First-principles data

PBE predicts that Al2 As1 Ga2 N3 [No. 156] has a formation enthalpy of -0.6 eV atom⁻¹.
rev-vdW-DF2 gives Hf1 S4 Ti1 [No. 10] a formation enthalpy of -1.7 eV atom⁻¹.
WC predicts that Ge1 Hf1 Si1 Te6 [No. 3] (remark: doubtful: it includes the strain energy of another functional's geometry) has a formation enthalpy of 0.1 eV atom⁻¹.
PBEsol predicts that cubic ScN has a formation enthalpy of -2.1 eV atom⁻¹. In the lab, it shows a formation enthalpy of -284.5 kJ/mol (single crystal, 298 K).
SevenNet-l3i5 (machine-learned potential) gives Ni1 Si8 Ti7 [No. 8] a formation enthalpy of -0.7 eV atom⁻¹.
PBEsol predicts that Al1 Ga2 In1 Sb4 [No. 8] has a formation enthalpy of -0.1 eV atom⁻¹.
LDA predicts that As1 In4 P1 Sb2 [No. 40] has a formation enthalpy of -0.1 eV atom⁻¹.
AM05 gives Ag2PdPbO4 [I-4m2] a formation enthalpy of -0.4 eV atom⁻¹.
MS2 gives A15 V3Ge [Pm-3n] (remark: doubtful: it includes the strain energy of another functional's geometry) a formation enthalpy of -0.4 eV atom⁻¹. In the lab, it shows a formation enthalpy of -141.2 kJ/mol (cubic, 298 K).
r2SCAN gives Ca1 Cu1 P1 [No. 189] a formation enthalpy of -0.8 eV atom⁻¹.
PET-OMAD-S (machine-learned potential) gives C1 Si1 [No. 15] a formation enthalpy of 0.4 eV atom⁻¹. Experimentally, C1 Si1 (phase not stated) has a formation enthalpy of -65.3 kJ/mol, or -0.338 eV/atom (298 K).
MACE-MPA-0 (machine-learned potential) gives O6 Pb2 Sn1 Ti1 [No. 123] a formation enthalpy of -2.0 eV atom⁻¹.
rev-vdW-DF2 predicts that Ge1 Sb2 Sn1 Te5 [No. 160] has a formation enthalpy of -0.1 eV atom⁻¹.
PET-OMat-S (machine-learned potential) gives Ge7 Sn5 [No. 143] a formation enthalpy of 0.1 eV atom⁻¹.
PBEsol gives ZnCo3C [Pm-3m] (spins ferromagnetic) a formation enthalpy of 0.0 eV atom⁻¹.
PBE predicts that Pd2Si [Fm-3m] has a formation enthalpy of -0.6 eV atom⁻¹. As measured, Pd2Si (P-62m) has a formation enthalpy of -240 kJ/mol (298 K).